Computed values

- ordered Sn0.75Ge0.75Si0.5C (P1): r²SCAN avg. NN distance (Sn) 2.282 Å
- SnGe5Si5C (Cm): r²SCAN avg. NN distance (Sn) 2.512 Å, avg. NN distance (Ge) 2.226 Å
- F8Sn2Zr (C2/m): rev-vdW-DF2 avg. NN distance (Sn) 2.167 Å
- CGe4SiSn4 (P1): r²SCAN avg. NN distance (Sn) 2.345 Å
- K2SnSeTe (P21/m): HSE06 avg. NN distance (Sn) 2.581 Å